r2SCAN+rVV10 predicts that a rhombohedral Ni$_{3}$Se$_{2}$(10$\bar{1}$1)/tetragonal ZrO$_{2}$(001) stack (remark: this method failed a lab check: work of separation) has a work of separation per unit area of 0.420 J/m^2.
r2SCAN+rVV10 gives a tetragonal FePt(001)/cubic TiN(100) stack a work of separation per unit area of 2.43 J/m^2, a shortest nearest-neighbor distance across the interface of 1.97 Å and a contact potential difference Φ(film) − Φ(substrate) of 1.81 eV.
r2SCAN+rVV10 gives a monoclinic PbTi$_{3}$O$_{7}$(001)/cubic BAs(111)A stack, fit 2 a work of separation per unit area of 1.44 J/m^2, a shortest nearest-neighbor distance across the interface of 1.37 Å and a dipole-induced potential shift at the interface of -0.512 eV.
r2SCAN+rVV10 gives a tetragonal NaMgAs(001)/hexagonal WSe$_{2}$(0001) stack a work of separation per unit area of 0.323 J/m^2, a shortest nearest-neighbor distance across the interface of 2.93 Å and a dipole-induced potential shift at the interface of -0.967 eV.
r2SCAN+rVV10 predicts that Pm-3m PrCd(110) on Cc Cu2GeSe3(010) (remark: this method failed a lab check: work of separation) has a work of separation per unit area of 2.12 J/m^2.
r2SCAN+rVV10 predicts that a tetragonal TiAl$_{3}$(001)/cubic TiC(100) stack has a work of separation per unit area of 2.94 J/m^2, a shortest nearest-neighbor distance across the interface of 2.06 Å and a contact potential difference Φ(film) − Φ(substrate) of -0.318 eV.
r2SCAN+rVV10 gives a monoclinic Ir$_{4}$Si$_{5}$(001)/tetragonal MoO$_{2}$(101) stack a work of separation per unit area of 2.47 J/m^2 and a shortest nearest-neighbor distance across the interface of 1.64 Å.
r2SCAN+rVV10 gives a cubic ZrIr$_{3}$(111)/cubic TiIr$_{3}$(111) stack a work of separation per unit area of 6.09 J/m^2, a shortest nearest-neighbor distance across the interface of 2.70 Å and a contact potential difference Φ(film) − Φ(substrate) of -0.273 eV.